Simulation summary

[DFT (r2SCAN)] Fe2Rh3Sn (Cmmm): net magnetization = 0.00 μB per atom
[DFT (r2SCAN)] MnNi2 (I41/amd) (remark: the magnetic order is undecided): max. atomic moment = 3.56 Bohr magnetons, volume magnetization μ0M = 1.65 T, magnitude of the spin polarization at the Fermi level = 35 %, energy of the lowest non-ferromagnetic order relative to the ferromagnetic state = 2 meV per magnetic atom